Relaxed structures from a DFT study of interstitial O near the interface of Hf0.5Zr0.5O2/SiO2 on Si(001)

They can include metastable forms and reference structures, such as a clean host or a free molecule. Learned potentials proposed many of the starting structures, and made any amorphous part.

A periodic cell (H4Hf17O131Si122Zr16), relaxed in r2SCAN:
290
Lattice="10.8885 0 0 0 10.8885 0 1.0861 -0.355 38.0228" pbc="T T T"
O 2.84 2.778 0.244
Si 9.458 9.308 0.179
Si 4.008 3.912 0.255
Si 1.981 7.068 0.319
O 8.312 8.165 0.273
Si 1.57 1.772 0.398
Si 4.1 9.418 0.374
Si 7.509 1.86 0.544
Si 7.208 6.992 0.451
Si 9.198 3.633 0.572
Si 0.238 8.192 1.538
Si 2.832 0.088 1.604
Si 8.488 0.066 1.699
Si 5.672 2.841 1.666
Si 3.009 5.51 1.735
Si 5.634 8.229 1.722
Si 8.32 5.42 1.8
Si 0.088 2.807 1.866
Si 4.273 1.418 2.959
Si 9.788 6.838 2.982
Si 1.531 9.572 2.984
Si 7.038 9.609 3.015
Si 1.557 4.193 3.065
Si 4.338 6.852 3.114
Si 9.773 1.333 3.191
Si 6.93 4.151 3.161
Si 5.637 0.067 4.38
Si 2.931 2.772 4.387
Si 0.21 5.528 4.449
Si 2.911 8.234 4.396
Si 8.403 8.207 4.373
Si 0.256 -0.014 4.496
Si 8.346 2.748 4.459
Si 5.64 5.512 4.539
Si 1.604 1.407 5.791
Si 6.981 1.395 5.787
Si 4.255 4.118 5.804
Si 9.735 4.13 5.783
Si 1.571 6.879 5.784
Si 7.056 6.876 5.805
Si 9.738 9.533 5.796
Si 4.291 9.586 5.761
Si 8.365 0.029 7.132
Si 2.954 0.054 7.175
Si 0.216 2.764 7.152
Si 5.638 2.765 7.157
Si 2.913 5.504 7.153
Si 8.391 5.487 7.18
Si 0.206 8.194 7.179
Si 5.664 8.23 7.154
Si 4.315 1.414 8.539
Si 9.719 1.394 8.49
Si 1.566 4.147 8.509
Si 7.003 4.115 8.513
Si 4.3 6.843 8.503
Si 1.575 9.561 8.51
Si 7.03 9.578 8.521
Si 9.745 6.841 8.551
Si 11.061 0.01 9.855
Si 5.696 0.059 9.896
Si 8.352 2.738 9.882
Si 2.957 2.815 9.869
Si 5.652 5.478 9.889
Si 11.1 5.474 9.912
Si 2.955 8.212 9.88
Si 8.37 8.206 9.908
Si 1.567 1.406 11.101
Si 9.691 4.112 11.223
Si 1.591 6.851 11.237
Si 4.361 9.562 11.219
Si 7.031 1.388 11.313
Si 4.323 4.135 11.3
Si 6.995 6.841 11.253
Si 9.711 9.566 11.29
Si 2.97 0.109 12.444
Si 11.068 2.681 12.48
Si 2.969 5.547 12.639
Si 8.343 5.479 12.623
Si 11.115 8.198 12.613
Si 8.335 -0.012 12.731
Si 5.685 2.759 12.698
Si 5.688 8.212 12.67
Si 1.54 4.074 13.743
Si 1.675 9.625 13.78
Si 4.288 1.335 13.962
Si 9.792 1.341 13.963
Si 9.745 6.835 13.961
Si 7.018 4.139 14.078
Si 4.257 6.953 14.076
Si 7.013 9.508 14.19
Si 2.637 2.552 15.115
Si 10.956 5.211 15.128
Si 0.565 0.198 15.225
Si 8.734 2.973 15.259
Si 3.286 8.805 15.278
Si 5.111 10.436 15.288
Si 5.845 5.793 15.37
Si 8.264 7.868 15.51
O 1.569 1.421 15.602
O 9.858 4.1 15.675
O 7.07 6.792 15.76
H 0.875 5.845 16.186
O 3.074 3.352 16.437
O 8.196 2.184 16.565
O 11.228 10.266 16.608
H 5.399 -0.01 16.679
O 2.502 8.68 16.721
O 5.082 5.472 16.752
O 8.947 8.124 16.962
Si 1.309 9.39 17.619
O 6.503 3.631 17.803
Si 2.602 3.394 18.009
O 10.056 5.932 17.952
Si 7.856 2.766 18.067
O 1.078 3.997 18.06
Si 5.328 4.691 18.163
Si 9.806 7.512 18.237
O 11.247 8.253 18.241
O 9.243 3.51 18.49
O 2.697 1.904 18.581
O 3.845 4.23 18.653
Si 10.521 4.53 18.676
O 2.01 10.291 18.738
O 7.374 1.604 19.036
O 5.975 5.613 19.3
Si 2.118 0.791 19.613
O 9.001 7.747 19.624
O 0.611 1.302 19.924
O 6.673 10.123 19.975
O 10.772 4.812 20.216
O 9.156 0.323 20.331
Si 7.544 0.585 20.294
Si 6.425 5.257 20.838
O 2.999 0.619 20.927
O 7.873 4.592 21.036
Si 10.387 1.062 21.062
Si 9.235 8.043 21.23
O 5.328 4.211 21.444
Hf 6.03 8.876 21.364
O 6.428 6.742 21.493
O 10.452 8.987 21.465
O 7.16 1.207 21.709
O 3.301 5.78 21.651
O 10.029 2.452 21.873
Zr 9.761 4.503 21.872
O 4.18 8.263 21.85
O 7.921 8.662 22.049
O 9.371 6.646 22.085
O 1.596 7.722 22.113
O 2.908 3.167 22.194
Si 3.935 4.399 22.227
O 10.98 0.296 22.352
Si 3.058 7.208 22.362
O 5.392 10.351 22.595
Hf 3.247 1.094 22.885
Zr 0.718 9.243 23.11
O 11.346 4.798 23.163
O 2.596 9.997 23.312
Zr 7.629 6.702 23.383
Hf 6.581 0.901 23.614
O 4.966 2.036 23.585
O 1.615 1.827 23.743
O 6.5 5.079 23.817
O 3.866 4.662 23.867
O 8.893 4.88 23.926
Hf 10.458 1.558 23.991
O 8.431 2.002 24.046
O 3.37 7.227 24.028
O 5.907 7.665 24.05
Hf 1.908 3.826 24.223
Zr 4.452 9.24 24.153
O 11.5 7.805 24.641
Zr 10.455 6.002 24.801
O 10.662 10.636 24.75
O 8.765 7.453 24.858
O 6.304 10.15 24.898
Hf 5.063 5.973 25.01
O 3.806 0.376 25.082
Zr 7.531 3.636 25.053
O 11.026 3.093 25.297
O 1.429 5.471 25.495
O 6.583 1.691 25.618
O 2.744 3.024 25.941
O 5.619 4.08 25.899
Hf 2.164 7.319 26.016
O 3.74 8.732 26.018
Zr 4.616 2.272 26.085
O 6.729 6.243 26.352
O 3.78 6.036 26.548
O 8.654 9.699 26.589
O 9.81 5.95 26.668
Hf 10.547 10.434 26.817
Zr 6.829 10.566 26.814
O 1.501 0.788 26.865
Hf 8.313 7.553 26.883
O 1.262 9.077 26.853
Zr 3.035 10.422 26.915
O 8.006 3.693 26.964
O 9.943 1.468 27.078
Hf 0.926 2.69 27.209
O 4.801 0.636 27.441
O 6.541 8.72 27.65
Zr 6.476 4.831 27.913
O 5.009 3.205 28.14
O 1.839 6.84 28.053
O 9.92 7.861 28.156
O 7.348 1.019 28.257
O 10.4 3.879 28.282
O 2.289 3.681 28.407
Hf 8.889 2.443 28.488
Zr 3.251 5.489 28.543
O 8 6.086 28.595
Hf 9.946 5.821 28.841
O 2.967 9.528 28.762
O 10.812 10.364 28.809
O 5.175 6.256 28.913
Zr 11.709 8.53 29.051
Zr 5.623 1.603 29.33
O 0.852 1.798 29.477
O 7.264 3.391 29.477
Hf 5.765 8.27 29.494
O 5.426 10.363 29.805
O 3.676 1.357 29.958
O 11.128 6.844 30.19
Hf 2.294 2.832 30.296
O 9.174 1.77 30.387
O 2.917 5.045 30.448
O 7.359 8.118 30.509
Hf 3.425 10.191 30.57
Zr 10.77 0.321 30.803
O 9.485 4.626 30.795
O 1.56 9.257 30.86
O 10.071 9.315 30.948
O 4.379 8.36 30.983
O 5.762 2.507 31.328
Zr 7.859 3.204 31.479
O 0.989 3.674 31.701
O 1.969 0.813 31.769
Si 10.524 4.506 32.015
Hf 11.045 7.917 32.057
Si 7.797 8.323 32.055
O 3.414 3.323 32.198
O 7.057 4.922 32.181
O 2.357 7.198 32.411
O 7.7 9.89 32.438
Zr 2.424 5.181 32.498
O 9.077 7.473 32.473
Si 4.781 2.612 32.62
O 9.977 0.46 32.684
O 11.182 5.806 32.689
O 7.671 1.686 32.785
O 6.48 7.618 32.88
O 3.33 9.833 32.879
Hf 4.058 7.917 33.019
Si 8.434 0.292 33.093
Si 2.808 0.453 33.124
O 4.731 5.926 33.066
O 4.285 1.163 33.154
O 9.715 3.595 33.151
Si 6.371 5.963 33.173
O 5.399 3.375 33.948
O 11.133 8.747 33.934
O 1.966 0.748 34.462
O 2.396 5.178 34.518
O 7.181 5.832 34.611
O 8.158 0.077 34.716
Si 9.954 3.442 34.776
O 3.449 7.608 34.955
O 11.464 2.868 35.181
O 8.76 2.545 35.394
Si 5.057 2.863 35.443
O 9.649 4.915 35.385
O 9.255 7.488 35.4
Si 10.753 8.16 35.352
Si 1.927 1.968 35.507
O 3.44 2.601 35.513
Si 8.497 6.067 35.511
Si 2.43 6.465 35.471
Si 7.747 1.301 35.653
O 6.144 1.659 35.705
O 11.831 7.045 35.819
O 10.793 9.26 36.639
O 5.382 3.89 36.711
O 1.826 1.312 37.023
O 2.817 5.893 36.994
O 7.889 5.996 37.057
O 8.094 0.838 37.183
H 5.825 9.63 37.187
H 10.811 3.734 37.297
O 4.098 7.918 37.989

A periodic cell (H4Hf17O131Si122Zr16, charge -2), relaxed in r2SCAN:
290
Lattice="10.8885 0 0 0 10.8885 0 1.0861 -0.355 38.0228" pbc="T T T"
O 2.818 2.729 0.19
Si 3.989 3.865 0.294
Si 1.984 7.053 0.346
O 8.285 8.119 0.27
Si 9.429 9.275 0.287
Si 1.553 1.722 0.393
Si 4.09 9.399 0.428
Si 7.182 6.955 0.514
Si 7.475 1.805 0.558
Si 9.155 3.582 0.597
Si 0.223 8.146 1.538
Si 2.8 0.059 1.615
Si 8.448 0.032 1.723
Si 5.645 2.792 1.654
Si 2.988 5.473 1.722
Si 0.069 2.757 1.844
Si 8.292 5.377 1.817
Si 5.608 8.189 1.751
Si 4.246 1.383 2.977
Si 9.769 6.796 3.003
Si 1.507 9.53 2.998
Si 1.526 4.156 3.066
Si 4.308 6.806 3.133
Si 7.005 9.575 3.052
Si 9.752 1.301 3.199
Si 6.9 4.1 3.169
Si 5.6 0.029 4.389
Si 2.901 2.743 4.376
Si 0.189 5.487 4.447
Si 2.885 8.192 4.394
Si 8.381 8.169 4.371
Si 8.321 2.707 4.453
Si 5.617 5.47 4.538
Si 0.231 10.838 4.492
Si 1.58 1.375 5.79
Si 6.953 1.361 5.792
Si 4.223 4.083 5.806
Si 9.706 4.094 5.785
Si 1.543 6.845 5.79
Si 7.032 6.84 5.808
Si 4.258 9.546 5.772
Si 9.711 9.5 5.8
Si 8.337 -0.004 7.123
Si 5.609 2.732 7.146
Si 11.077 2.729 7.139
Si 2.886 5.474 7.144
Si 5.637 8.194 7.145
Si 2.924 0.022 7.167
Si 8.365 5.453 7.172
Si 11.068 8.16 7.17
Si 4.287 1.382 8.534
Si 9.691 1.363 8.486
Si 1.537 4.117 8.502
Si 6.972 4.085 8.507
Si 4.271 6.811 8.502
Si 9.718 6.81 8.548
Si 1.544 9.531 8.508
Si 7.004 9.547 8.515
Si 11.031 -0.019 9.842
Si 5.67 0.028 9.879
Si 8.322 2.71 9.862
Si 2.929 2.788 9.85
Si 5.624 5.448 9.876
Si 11.072 5.444 9.897
Si 2.927 8.183 9.867
Si 8.343 8.177 9.893
Si 1.534 1.385 11.088
Si 9.656 4.087 11.211
Si 1.561 6.823 11.229
Si 6.967 6.814 11.242
Si 4.332 9.538 11.209
Si 7.002 1.362 11.301
Si 4.293 4.107 11.289
Si 9.681 9.538 11.282
Si 2.947 0.092 12.412
Si 11.031 2.658 12.451
Si 2.941 5.519 12.62
Si 8.315 5.459 12.602
Si 5.658 8.185 12.647
Si 11.087 8.174 12.594
Si 8.305 -0.036 12.713
Si 5.657 2.734 12.677
Si 1.501 4.046 13.723
Si 1.65 9.611 13.752
Si 4.255 1.317 13.947
Si 9.757 1.327 13.95
Si 9.71 6.819 13.954
Si 6.991 4.117 14.063
Si 4.236 6.919 14.064
Si 6.981 9.484 14.174
Si 2.6 2.529 15.082
Si 10.915 5.186 15.098
Si 0.537 0.183 15.174
Si 8.7 2.957 15.237
Si 3.26 8.776 15.23
Si 5.826 5.766 15.342
Si 5.073 10.406 15.257
Si 8.226 7.855 15.491
O 1.544 1.395 15.606
O 9.822 4.082 15.682
O 7.042 6.77 15.766
H 0.826 5.821 16.166
O 3.027 3.361 16.401
O 8.161 2.176 16.559
O 11.177 10.236 16.557
H 5.346 -0.048 16.655
O 5.081 5.422 16.738
O 2.469 8.65 16.68
O 8.893 8.122 16.962
Si 1.269 9.364 17.547
O 6.45 3.561 17.866
Si 2.555 3.41 17.96
O 1.035 4.017 18.042
O 9.988 5.934 17.973
Si 7.831 2.729 18.063
Si 5.298 4.665 18.155
Si 9.766 7.523 18.224
O 11.22 8.237 18.209
O 2.612 1.915 18.527
O 9.205 3.497 18.497
O 3.802 4.219 18.636
Si 10.475 4.528 18.659
O 1.955 10.285 18.668
O 7.408 1.541 19.036
O 5.947 5.596 19.29
Si 2.041 0.781 19.524
O 9.014 7.798 19.64
O 11.421 1.261 19.892
O 6.612 10.113 20.048
O 10.741 4.791 20.207
Si 7.488 0.572 20.337
O 9.093 0.283 20.467
O 2.952 0.624 20.826
Si 6.403 5.253 20.825
O 7.846 4.571 21.034
Si 10.365 1.046 21.086
Si 9.216 8.061 21.251
O 5.29 4.218 21.431
Hf 5.952 8.859 21.429
O 6.417 6.729 21.491
O 4.093 8.233 21.538
O 3.226 5.793 21.633
O 10.416 9.003 21.578
O 7.044 1.244 21.718
O 10.024 2.447 21.887
Zr 9.734 4.507 21.858
O 2.883 3.176 22.131
O 9.356 6.638 22.068
O 7.895 8.643 22.07
Si 3.886 4.427 22.182
O 1.569 7.752 22.178
Si 3.059 7.259 22.306
O 11.035 0.317 22.365
Hf 3.199 1.104 22.742
O 5.304 10.333 22.664
O 11.332 4.801 23.154
Zr 0.731 9.27 23.177
O 2.634 10.057 23.345
Zr 7.613 6.737 23.372
Hf 6.536 0.884 23.634
O 1.64 1.833 23.737
O 4.844 1.938 23.652
O 3.84 4.673 23.827
O 6.474 5.107 23.771
O 8.881 4.899 23.931
Hf 10.462 1.574 23.996
O 8.419 1.974 24.036
O 3.433 7.301 23.961
O 5.897 7.735 23.994
Hf 1.904 3.833 24.205
Zr 4.41 9.356 24.363
O 11.524 7.868 24.741
O 10.718 -0.213 24.803
Zr 10.467 6.037 24.769
O 8.809 7.5 24.806
Hf 5.036 6.01 24.945
Zr 7.507 3.642 24.995
O 6.327 10.165 24.959
O 11.033 3.09 25.275
O 3.834 0.258 25.405
O 1.431 5.482 25.478
O 6.551 1.719 25.596
O 5.617 4.088 25.839
O 2.723 3.043 25.936
Zr 4.575 2.242 26.114
Hf 2.126 7.304 26.142
O 3.668 8.673 26.127
O 6.728 6.305 26.271
O 3.779 6.032 26.529
O 8.726 9.78 26.538
O 9.85 6.007 26.644
Hf 8.364 7.602 26.82
O 8.038 3.728 26.894
Hf 10.62 10.5 26.877
Zr 6.906 10.613 26.872
O 1.567 0.782 27.034
O 9.995 1.522 27.087
O 1.289 9.094 27.06
Hf 0.951 2.682 27.195
Zr 3.132 10.311 27.289
O 4.869 0.805 27.588
O 6.758 8.718 27.659
Zr 6.492 4.837 27.791
O 4.916 3.454 28.129
O 7.413 1.143 28.198
O 1.864 6.817 28.156
O 9.935 7.888 28.16
O 10.408 3.965 28.269
O 2.258 3.665 28.415
Hf 8.927 2.524 28.481
Zr 3.301 5.375 28.507
O 7.988 6.149 28.541
O 4.38 9.295 28.632
Hf 9.925 5.865 28.849
O 5.213 6.154 28.898
O 10.428 10.351 28.936
Zr 11.604 8.569 29.165
Hf 5.788 8.026 29.324
O 2.225 10.097 29.306
Zr 5.692 1.808 29.358
O 11.661 1.91 29.447
O 7.266 3.478 29.434
O 3.715 1.512 29.978
O 5.752 -0.003 30.167
Hf 2.288 2.862 30.327
O 11.029 6.899 30.276
O 9.164 1.928 30.4
O 2.974 5.017 30.441
Hf 3.884 10.272 30.441
O 7.34 8.154 30.5
Zr 10.825 0.491 30.693
O 9.458 4.715 30.831
O 4.593 8.387 31.011
O 11.395 9.364 31.095
O 5.739 2.762 31.35
Zr 7.831 3.303 31.483
O 1.805 1.043 31.746
O 0.976 3.782 31.675
Si 10.495 4.534 32.042
Si 7.621 8.433 32.044
O 7.088 5.046 32.217
O 3.353 3.365 32.281
O 2.333 7.252 32.294
Hf 11.009 7.837 32.287
O 9.048 7.824 32.426
O 7.436 9.991 32.397
O 9.813 0.273 32.459
Zr 2.43 5.214 32.5
Si 4.756 2.674 32.632
O 3.201 9.898 32.581
O 7.639 1.764 32.749
O 11.126 5.807 32.802
Si 8.31 0.32 33.01
Si 2.735 0.523 32.974
O 4.257 1.166 33.001
O 6.436 7.672 32.959
Hf 4.017 7.991 32.967
O 9.716 3.576 33.149
O 4.691 5.985 33.055
Si 6.335 6.014 33.227
O 5.378 3.385 33.976
O 11.157 8.732 34.074
O 1.99 0.724 34.39
O 2.383 5.259 34.495
O 8.144 0.1 34.643
O 7.137 5.867 34.661
Si 9.949 3.425 34.788
O 3.368 7.693 34.888
O 11.465 2.832 35.148
O 8.751 2.526 35.377
O 9.615 4.9 35.374
O 9.242 7.459 35.422
Si 1.93 1.914 35.485
O 3.431 2.574 35.472
Si 5.049 2.848 35.475
Si 2.428 6.515 35.499
Si 10.731 8.149 35.49
Si 7.742 1.279 35.649
Si 8.465 6.048 35.574
O 6.137 1.632 35.676
O 11.818 7.025 35.91
O 5.374 3.855 36.735
O 10.758 9.253 36.731
O 1.834 1.245 36.983
O 2.891 5.919 36.966
O 7.87 5.957 37.101
O 8.102 0.798 37.157
H 5.836 9.617 37.25
H 10.742 3.667 37.303
O 4.088 7.916 37.991

A periodic cell (H4Hf17O131Si122Zr16, charge -1, net moment 1 μB), relaxed in r2SCAN:
290
Lattice="10.8885 0 0 0 10.8885 0 1.0861 -0.355 38.0228" pbc="T T T"
O 2.815 2.736 0.217
Si 3.987 3.869 0.278
Si 1.987 7.051 0.326
O 8.289 8.122 0.296
Si 9.43 9.277 0.272
Si 1.55 1.725 0.381
Si 4.096 9.404 0.411
Si 7.479 1.81 0.537
Si 7.185 6.953 0.502
Si 9.162 3.588 0.579
Si 0.228 8.146 1.545
Si 2.806 0.062 1.614
Si 8.447 0.038 1.724
Si 5.649 2.794 1.657
Si 2.988 5.475 1.728
Si 5.61 8.194 1.748
Si 0.067 2.76 1.845
Si 8.299 5.375 1.818
Si 4.248 1.387 2.971
Si 9.771 6.797 2.997
Si 1.511 9.534 2.993
Si 7.008 9.576 3.045
Si 1.528 4.156 3.059
Si 4.309 6.812 3.127
Si 9.751 1.305 3.197
Si 6.903 4.103 3.166
Si 5.604 0.033 4.391
Si 2.903 2.744 4.381
Si 2.887 8.198 4.401
Si 8.383 8.17 4.375
Si 8.323 2.711 4.461
Si 0.19 5.487 4.451
Si 5.617 5.472 4.539
Si 0.232 10.84 4.493
Si 1.579 1.376 5.79
Si 6.955 1.362 5.793
Si 4.226 4.085 5.806
Si 9.709 4.096 5.788
Si 1.545 6.845 5.788
Si 7.032 6.84 5.806
Si 4.262 9.55 5.771
Si 9.714 9.502 5.799
Si 8.34 -0.003 7.13
Si 11.079 2.73 7.147
Si 2.925 0.024 7.173
Si 5.61 2.733 7.153
Si 2.888 5.474 7.151
Si 8.365 5.455 7.178
Si 5.639 8.195 7.151
Si 11.07 8.161 7.176
Si 4.288 1.383 8.537
Si 9.693 1.363 8.489
Si 1.538 4.117 8.506
Si 6.973 4.086 8.51
Si 4.273 6.812 8.505
Si 9.719 6.811 8.55
Si 1.546 9.532 8.509
Si 7.005 9.547 8.519
Si 11.033 -0.019 9.85
Si 5.671 0.028 9.886
Si 8.323 2.71 9.872
Si 2.93 2.787 9.86
Si 5.625 5.449 9.884
Si 11.073 5.445 9.904
Si 2.928 8.184 9.874
Si 8.344 8.176 9.902
Si 1.537 1.382 11.094
Si 9.658 4.087 11.215
Si 1.562 6.823 11.232
Si 6.968 6.813 11.248
Si 4.334 9.536 11.213
Si 7.003 1.361 11.307
Si 4.295 4.107 11.295
Si 9.682 9.538 11.287
Si 2.947 0.089 12.425
Si 11.032 2.657 12.463
Si 2.94 5.519 12.628
Si 8.315 5.456 12.615
Si 11.087 8.171 12.603
Si 8.305 -0.038 12.721
Si 5.657 2.733 12.688
Si 5.66 8.184 12.658
Si 1.501 4.049 13.728
Si 1.651 9.605 13.758
Si 4.257 1.314 13.955
Si 9.758 1.322 13.954
Si 9.712 6.816 13.96
Si 6.991 4.114 14.071
Si 4.234 6.92 14.068
Si 6.981 9.483 14.181
Si 2.6 2.531 15.093
Si 10.918 5.185 15.114
Si 0.537 0.177 15.189
Si 3.26 8.776 15.246
Si 8.701 2.949 15.252
Si 5.077 10.408 15.27
Si 5.822 5.764 15.357
Si 8.228 7.852 15.503
O 1.542 1.394 15.598
O 9.824 4.076 15.677
O 7.04 6.769 15.76
H 0.832 5.821 16.177
O 3.023 3.364 16.406
O 8.161 2.164 16.564
O 11.183 10.229 16.565
H 5.357 -0.046 16.666
O 5.069 5.425 16.744
O 2.469 8.645 16.688
O 8.897 8.12 16.964
Si 1.271 9.358 17.567
O 6.45 3.566 17.84
Si 2.551 3.404 17.972
O 1.031 4.012 18.04
O 9.986 5.926 17.961
Si 7.824 2.727 18.071
Si 5.297 4.66 18.162
Si 9.765 7.513 18.232
O 11.221 8.224 18.209
O 2.608 1.903 18.52
O 9.202 3.493 18.491
O 3.802 4.21 18.64
Si 10.472 4.524 18.665
O 1.96 10.278 18.679
O 7.385 1.545 19.039
O 5.953 5.589 19.288
Si 2.043 0.779 19.536
O 9.008 7.789 19.637
O 11.422 1.257 19.892
O 6.608 10.109 20.049
O 10.741 4.797 20.206
Si 7.483 0.568 20.339
O 9.091 0.289 20.445
O 2.958 0.626 20.833
Si 6.407 5.253 20.829
O 7.849 4.57 21.028
Si 10.358 1.046 21.083
Si 9.217 8.062 21.25
O 5.293 4.218 21.429
Hf 5.95 8.861 21.441
O 6.421 6.733 21.485
O 4.093 8.233 21.546
O 3.229 5.791 21.632
O 10.424 9.001 21.554
O 7.05 1.239 21.722
O 10.021 2.449 21.878
Zr 9.734 4.507 21.864
O 2.888 3.172 22.133
O 9.356 6.639 22.066
O 7.899 8.649 22.07
Si 3.89 4.424 22.183
O 1.566 7.745 22.177
Si 3.057 7.255 22.308
O 11.017 0.313 22.364
O 5.291 10.346 22.663
Hf 3.208 1.1 22.756
O 11.334 4.803 23.151
Zr 0.727 9.267 23.17
O 2.625 10.052 23.339
Zr 7.616 6.741 23.372
Hf 6.537 0.885 23.639
O 1.638 1.829 23.732
O 4.852 1.952 23.659
O 3.841 4.673 23.827
O 6.476 5.11 23.766
O 8.883 4.9 23.927
Hf 10.461 1.572 23.996
O 8.42 1.977 24.033
O 3.429 7.299 23.963
O 5.894 7.74 23.979
Hf 1.904 3.831 24.202
Zr 4.405 9.353 24.356
O 11.523 7.866 24.737
O 10.717 -0.215 24.8
Zr 10.47 6.036 24.769
O 8.812 7.501 24.804
Hf 5.037 6.011 24.941
Zr 7.508 3.643 24.992
O 6.323 10.164 24.956
O 11.033 3.093 25.271
O 3.828 0.266 25.385
O 1.433 5.482 25.477
O 6.557 1.717 25.6
O 5.619 4.088 25.835
O 2.722 3.044 25.933
Zr 4.574 2.243 26.102
Hf 2.127 7.306 26.136
O 3.668 8.679 26.124
O 6.728 6.307 26.264
O 3.782 6.034 26.527
O 8.725 9.78 26.535
O 9.848 6.007 26.643
Hf 8.364 7.604 26.817
O 8.038 3.729 26.892
Hf 10.62 10.501 26.871
Zr 6.907 10.614 26.867
O 1.565 0.784 27.028
O 9.994 1.523 27.081
O 1.288 9.094 27.055
Hf 0.95 2.685 27.188
Zr 3.13 10.316 27.282
O 4.862 0.803 27.579
O 6.758 8.718 27.655
Zr 6.49 4.838 27.786
O 4.914 3.455 28.125
O 7.409 1.144 28.196
O 1.864 6.818 28.153
O 9.935 7.889 28.159
O 10.405 3.964 28.268
O 2.255 3.666 28.413
Hf 8.925 2.524 28.475
Zr 3.301 5.376 28.499
O 7.986 6.15 28.539
O 4.377 9.289 28.629
Hf 9.922 5.865 28.843
O 5.213 6.153 28.896
O 10.427 10.351 28.932
Zr 11.606 8.57 29.157
Zr 5.688 1.809 29.348
Hf 5.79 8.025 29.317
O 2.224 10.103 29.297
O 11.659 1.909 29.445
O 7.263 3.478 29.431
O 3.714 1.511 29.98
O 5.75 -0.004 30.158
Hf 2.285 2.861 30.32
O 11.027 6.9 30.276
O 9.16 1.928 30.399
O 2.973 5.02 30.439
Hf 3.885 10.269 30.431
O 7.34 8.153 30.5
Zr 10.823 0.49 30.685
O 9.453 4.714 30.832
O 4.595 8.385 31.011
O 11.401 9.365 31.09
O 5.74 2.757 31.347
Zr 7.83 3.299 31.473
O 1.8 1.046 31.749
O 0.976 3.784 31.671
Si 10.494 4.535 32.039
Si 7.618 8.436 32.042
O 7.09 5.042 32.221
O 3.352 3.365 32.28
O 2.331 7.253 32.294
Hf 11.005 7.835 32.27
O 9.045 7.832 32.434
O 7.425 9.993 32.398
O 9.81 0.266 32.456
Zr 2.429 5.216 32.485
Si 4.754 2.672 32.623
O 3.204 9.899 32.579
O 7.641 1.769 32.76
O 11.123 5.807 32.803
Si 8.308 0.319 33.003
Si 2.735 0.523 32.968
O 4.254 1.171 33.011
O 6.435 7.671 32.959
Hf 4.019 7.992 32.955
O 4.69 5.984 33.056
O 9.721 3.573 33.15
Si 6.332 6.014 33.221
O 5.377 3.387 33.971
O 11.168 8.723 34.07
O 1.992 0.722 34.391
O 2.378 5.254 34.493
O 8.148 0.097 34.642
O 7.135 5.869 34.662
Si 9.95 3.424 34.782
O 3.373 7.693 34.893
O 11.464 2.832 35.158
O 8.756 2.528 35.39
O 9.618 4.898 35.379
O 9.247 7.458 35.435
Si 1.93 1.915 35.475
O 3.432 2.572 35.489
Si 5.048 2.846 35.461
Si 2.43 6.513 35.484
Si 10.74 8.141 35.479
Si 7.743 1.28 35.635
Si 8.467 6.045 35.562
O 6.139 1.636 35.682
O 11.827 7.028 35.929
O 5.373 3.855 36.73
O 10.758 9.252 36.727
O 1.831 1.247 36.982
O 2.897 5.911 36.96
O 7.874 5.954 37.099
O 8.095 0.794 37.153
H 5.837 9.621 37.232
H 10.763 3.689 37.298
O 4.09 7.918 37.999
